Simulation summary

We ran DFT-LDA on the (100) surface of Zr2ZnIn (I4/mmm) (6.5 Å film) and found that its DOS within ~0.2 eV of EF is 1.150 states/eV per atom.

When Zr2MoSi6 (#21) is calculated with DFT (PBEsol), the DOS within ~0.2 eV of EF is 0.259 states/eV per atom, the Hill shear modulus is 122.0 GPa, the E_VRH is 292.7 GPa, the ν (Hill average) is 0.199, the longitudinal wave velocity of the polycrystalline aggregate is 7.722 km s⁻¹ and the transverse elastic wave velocity in the polycrystal is 4.733 km s⁻¹.

When a film, in (100) orientation, of YRh2B2C (~8 Å thick, outermost Rh replaced by Cu) is calculated with DFT (r2SCAN), the DOS within ~0.2 eV of EF is 0.380 states/eV per atom, the DOS spin polarization near EF is 24.49 % and the largest atomic spin magnetic moment is 0.161 μB.

We ran DFT (PBEsol) on the (100) surface of ZrNi5B2 (Immm) (5.1 Å film) and found that its DOS within ~0.2 eV of EF is 0.645 states/eV per atom.

We ran HSE12 on the (1 0 0) face of YIrPtSi2 (#129) (t_film = 8.2 Å) and found that its DOS within ~0.2 eV of EF is 0.381 states/eV per atom.

We ran DFT (PBEsol) on a (100) film of CaCo4As2 (about 14 Å thick (on the ordered crystal's own axes), with P for the outermost As) and found that its DOS within ~0.2 eV of EF is 1.020 states/eV per atom, its DOS spin polarization near EF is -14.49 % and its largest atomic spin magnetic moment is 1.214 μB.

When the (10-10) face of CoAg (#164) (t_film = 4.7 Å) is calculated with r2SCAN+rVV10, the DOS within ~0.2 eV of EF is 0.602 states/eV per atom, the DOS spin polarization near EF is -49.42 % and the largest atomic spin magnetic moment is 2.061 μB.

We ran DFT (r2SCAN) on the (1 1 0) face of Mn3IrSi (#198) (t_film = 8.8 Å) and found that its DOS within ~0.2 eV of EF is 0.504 states/eV per atom, its DOS spin polarization near EF is -15.25 % and its largest atomic spin magnetic moment is 4.197 μB.

When the (1 1 0) face of VCrFe2 (#216) (t_film = 8.0 Å) is calculated with DFT (r2SCAN) (remark: doubtful), the DOS within ~0.2 eV of EF is 1.017 states/eV per atom, the DOS spin polarization near EF is 12.24 % and the largest atomic spin magnetic moment is 2.524 μB.

When the (1 0 1) face of Zr5Al3 (#140) (t_film = 12.0 Å) is calculated with hybrid DFT (HSE06), the DOS within ~0.2 eV of EF is 0.822 states/eV per atom.

When the (1 0 1) face of Y5Ru4Ni (#123) (t_film = 9.9 Å) is calculated with MVS, the DOS within ~0.2 eV of EF is 0.769 states/eV per atom.

We ran DFT-LDA on the (1 1 0) face of SnAu (#221) (t_film = 9.9 Å) and found that its DOS within ~0.2 eV of EF is 0.456 states/eV per atom.

When Sc2O (#141) is calculated with DFT (PBEsol), the DOS within ~0.2 eV of EF is 0.757 states/eV per atom.

We ran DFT (PBEsol) on the (11-20) face of ScPtNiGa (#187) (t_film = 10.4 Å) and found that its DOS within ~0.2 eV of EF is 0.628 states/eV per atom.

When the (1 0 0) face of YPd2Si (#62) (t_film = 3.6 Å) is calculated with DFT (r2SCAN), the DOS within ~0.2 eV of EF is 0.659 states/eV per atom.

When the (1 0 0) face of Ta8Mo (#139) (t_film = 14.7 Å) is calculated with SG4, the DOS within ~0.2 eV of EF is 0.922 states/eV per atom.

When TiCuAl (P-6m2) is calculated with DFT-LDA, the DOS within ~0.2 eV of EF is 0.826 states/eV per atom and the mean Fermi velocity ⟨vF⟩ is 2.870 10⁵ m/s.

When IrRhAl2 (#225) is calculated with DFT (r2SCAN), the DOS within ~0.2 eV of EF is 0.305 states/eV per atom and the mean Fermi velocity ⟨vF⟩ is 4.646 10⁵ m/s.

We ran DFT (PBEsol) on the (0 0 1) face of CrAl (#129) (t_film = 11.6 Å) and found that its DOS within ~0.2 eV of EF is 0.517 states/eV per atom.

When the (0001) surface of Ca3Mg4Y2 (P-3m1) (10.2 Å film) is calculated with DFT (r2SCAN) (remark: doubtful), the DOS within ~0.2 eV of EF is 0.981 states/eV per atom.

When the (1 0 1) face of Ti5Zn4Al (#123) (t_film = 8.3 Å) is calculated with DFT (r2SCAN), the DOS within ~0.2 eV of EF is 0.662 states/eV per atom, the DOS spin polarization near EF is 15.97 % and the largest atomic spin magnetic moment is 1.443 μB.

When the (1 1 0) face of Sr2Zn3 (#64) (t_film = 7.4 Å) is calculated with DFT (PBEsol), the DOS within ~0.2 eV of EF is 0.714 states/eV per atom.

We ran OFR2 on the (0 0 1) face of FeAs4 (#12) (t_film = 9.3 Å) and found that its DOS within ~0.2 eV of EF is 0.544 states/eV per atom.

When the (0 0 1) face of Ba2CoN2 (#139) (t_film = 19.0 Å) is calculated with DFT (PBEsol), the DOS within ~0.2 eV of EF is 0.563 states/eV per atom, the DOS spin polarization near EF is 87.16 %, the largest atomic spin magnetic moment is 0.805 μB, the E_MAE (easy axis > 0) is 0.017 meV per atom and the atomic orbital magnetic moment (most magnetic element) is -0.006 μB.

We ran N12 on Mg3Au2Zn4 (C2/m) and found that its DOS within ~0.2 eV of EF is 0.321 states/eV per atom.

We ran DFT (r2SCAN) on the (11-20) face of Hf2ZrNbN4 (#166) (t_film = 7.9 Å) and found that its DOS within ~0.2 eV of EF is 0.474 states/eV per atom.

We ran DFT (r2SCAN) on a film, in (11-20) orientation, of PtAu3 (~7 Å thick ({110} of the parent cubic lattice), outermost Au replaced by Li) (remark: doubtful) and found that its DOS within ~0.2 eV of EF is 0.382 states/eV per atom.

When Zr2InAl (#47) is calculated with DFT (PBEsol), the DOS within ~0.2 eV of EF is 0.743 states/eV per atom and the mean Fermi velocity ⟨vF⟩ is 4.004 10⁵ m/s.

When the (11-20) face of CoNi2Zn (#166) (t_film = 6.3 Å) is calculated with DFT (r2SCAN), the DOS within ~0.2 eV of EF is 0.748 states/eV per atom, the DOS spin polarization near EF is -60.18 % and the largest atomic spin magnetic moment is 2.112 μB.

We ran DFT (PBEsol) on Y6AlTe2 (#189) and found that its DOS within ~0.2 eV of EF is 1.652 states/eV per atom, its Hill shear modulus is 29.05 GPa, its E_VRH is 74.89 GPa, its elastic constant C11 is 96.58 GPa, its elastic constant C12 is 48.21 GPa and its elastic constant C13 is 44.80 GPa.

When the (010) surface of La2CoPtGe4 (Amm2) (4.3 Å film) is calculated with DFT (PBEsol), the DOS within ~0.2 eV of EF is 0.595 states/eV per atom.

We ran DFT (PBEsol) on the (0 0 1) face of Ti3TaMo8 (#71) (t_film = 14.3 Å) and found that its DOS within ~0.2 eV of EF is 0.983 states/eV per atom.